Simulation summary

Mg at the Y position (Mg_Y) in Y₃ONS₂ (C2/m) (site 4i at 0.2 0 0.67) was studied in r²SCAN with HSE06 band edges (remark: further charges may be stable), where its (1-/0) charge transition level above the VBM equals 0.80 eV and its (1-/0) charge transition level below the CBM equals 2.43 eV. Ag₂PO₄(111) surface (Fddd) (terminated by Ag over O) was studied in r2SCAN meta-GGA, where its directionally averaged tensile surface stress equals 1.0 N/m. Rb₂Pt₃S₄(001) surface (Fmmm) (terminated by Rb over 2 S, from the bulk band edges) was studied in HSE06 hybrid DFT, where its ionization potential equals 3.9 eV. A neutral Rh vacancy in CaRh3B2 (P6/mmm) (Rh-rich) was studied in r2SCAN meta-GGA, where its E_form equals 3.0 eV. SrRh₂O₄(011) surface (Pmmn) (terminated by a half layer of Rh over 2 O and Sr, from the bulk band edges) was studied in HSE06 hybrid DFT, where its E_vac − E_CBM equals 2.0 eV. Within HSE06 hybrid DFT, a defect pair of C at the Al position and C at the Al position (C_Al–C_Al) in alpha-alumina is found to have an E_bind (EF at the VBM, energy released on pairing) of 0.05 eV. Within r²SCAN with HSE06 band edges, a missing Co atom (V_Co) in half-Heusler TaCoSn (in the growth that favours it most) is found to have a formation energy (EF = Eg/2) of 1.97 eV. Pd₆Te(01-12) surface (R-3m) (terminated by Pd over Pd, Pd and Te) was studied in r2SCAN meta-GGA, where its directionally averaged tensile surface stress equals 0.5 N/m.